Simulation summary

Within OFR2, Ni₄Pt₄FeMn (No. 10) (remark: not the ground state; doubtful: it includes the strain energy of another functional's geometry) is found to have an energy of mixing ΔE_mix (reference states: FePt₂Ni₂ and MnPt₂Ni₂, both in space group R3̄m) of 3.116 meV atom⁻¹.